{"compound": "ordered In0.25Al0.75P", "space_group": "No. 215", "system": "substitutional Co impurity at the In site (Co_In), atomically ordered alloy", "method": "DD-RSH-CAM", "remark": "this charge state isn't settled", "Co–P nearest-neighbour bond length for charge +1 [angstrom]": 2.40, "Co dopant offset from the lattice site at q = +1 [angstrom]": 0.01, "Co–P nearest-neighbour bond length for charge 0 [angstrom]": 2.41, "Co dopant offset from the lattice site at q = 0 [angstrom]": 0.01, "Co–P nearest-neighbour bond length for charge -1 [angstrom]": 2.42, "Co dopant offset from the lattice site at q = -1 [angstrom]": 0.00}
{"compound": "ordered In0.5Al0.5P", "space_group": "No. 115", "system": "substitutional Co impurity at the Al site (Co_Al)", "method": "r²SCAN", "remark": "this charge state isn't settled", "Co–P nearest-neighbour bond length for charge 0 [angstrom]": 2.28, "Co dopant offset from the lattice site at q = 0 [angstrom]": 0.01}